First-principles data

Compound; Space group; System; Theory; Remark; Defect formation energy [eV]
Sn2Si5C2Ge5; P1; neutral carbon vacancy defect (next to 3 Si and 1 Sn), 28-atom cell, μi = μi(pure element); SOGGA; doubtful: it includes the strain energy of another functional's geometry; -1.37
ordered PbSe0.5Te0.5; Pmm2; neutral tellurium vacancy defect, 32-atom cell, μi = μi(pure element); r²SCAN; -; 2.14